First-principles data

Formula, Symmetry, Method, E_f [eV atom⁻¹]
SbB₃N₄, Amm2, MS1, -0.3